Within HSE06, a pair made of a Mg atom occupying a Zr lattice site and a Ti atom occupying a Zr lattice site in monoclinic zirconium oxide (charge -1, spin 1/2, about C1 symmetry, nucleus: Zr with 7 O at 2.06 to 2.26 Å, 2.26 Å from the atom with the most spin) (remark: this charge is never the stable one; the isotropic part is numerically unsure by about 3 MHz; the isotropic part lacks core polarization) is found to have a principal ⁹¹Zr hyperfine value (smallest in size) of 10.8 MHz, a principal ⁹¹Zr hyperfine value (middle in size) of 11.5 MHz and a principal ⁹¹Zr hyperfine value (largest in size) of 12.4 MHz.